formula & space group & system & theory & remark & scalar surface stress ½ Tr f (positive if tensile) [N/m] \\
\hline
(001) NiPd2Zn3 surface & P4/mmm & half a plane of Zn termination above Pd, Zn and Ni & r2SCAN meta-GGA & - & 0.5 \\
(100) beta-TaRu surface & - & half a plane of Ru termination above Ta & r2SCAN meta-GGA & - & 3.1 \\
(001) Cs2GeSe3 surface & C2/m & Se termination above Cs & r2SCAN+rVV10 & - & 0.2 \\
(111) Ni2MnIn surface & Fm-3m & half a plane of Mn termination above Ni & r2SCAN meta-GGA & - & 0.2 \\
(100) Co4Al3Si surface & P4/mmm & half a plane of Co termination above Al3Si & r2SCAN meta-GGA & - & 3.5 \\
(103) KRh2P2 surface & I4/mmm & Rh termination above P & r2SCAN meta-GGA & - & 0.0 \\
(111) EuGe2 surface & Cmmm & Ge termination above Eu & r2SCAN meta-GGA & - & 1.6 \\
(131) Sc2CrC3 surface & Pbam & C termination above CrC2 & r2SCAN meta-GGA & - & -0.3 \\
(101) Cs2HgO2 surface & I4/mmm & Cs termination above O & r2SCAN+rVV10 & - & 0.2 \\
(101) Ag2CuSbS4 surface & I-42m & half a plane of Cu termination above S & r2SCAN meta-GGA & - & 0.0 \\
(001) Tl6SCl4 surface & P4/mnc & half a plane of Cl termination above Tl & r2SCAN+rVV10 & - & -0.2 \\
NdZnAsO & P4/nmm & (100) surface, ending in NdZnAsO over NdZnAsO & r2SCAN meta-GGA & 4f levels left out & 0.2 \\
(001) Y6RhTe2 surface & Pnma & Te termination above Y and Y & r2SCAN+rVV10 & - & 0.8 \\
(100) Tm(OH)2Cl surface & P2_1/m & O termination above H & r2SCAN+rVV10 & 4f levels left out & 1.1 \\
(130) Hg5O4Cl2 surface & Ibam & Cl termination above HgO2 & r2SCAN meta-GGA & - & 0.6 \\
(101) C3H8Cl5N2NaO2Os surface & P-1 & H termination above O & r2SCAN+rVV10 & - & 0.0 \\
(10-11) BaPt5 surface & P6/mmm & half a plane of Pt termination above Pt and BaPt2 & r2SCAN meta-GGA & - & 1.4 \\
(001) LaCuS2 surface & P2_1/c & half a plane of S termination above Cu & r2SCAN meta-GGA & - & -0.1 \\
Gd3Ir & Pnma & (001) surface, ending in 2 Gd over Gd & r2SCAN meta-GGA & - & 1.3 \\
(011) BaMg2Se3 surface & Immm & half a plane of Ba termination above Se & r2SCAN+rVV10 & - & 0.5 \\
(201) W3B2 surface & P4/mbm & B termination above W & r2SCAN meta-GGA & - & 4.3 \\
(111) CuCoF4 surface & Cmmm & 2 F termination above CuCo & r2SCAN+U & - & 2.3 \\
(100) CaPd2F11 surface & I4/mcm & half a plane of CaF termination above 2 F & r2SCAN meta-GGA & The work function lies outside the usual range, so it may be wrong & 0.3 \\
(100) BaTm2S4 surface & Pnma & Ba termination above S & r2SCAN+rVV10 & 4f levels left out & -0.1 \\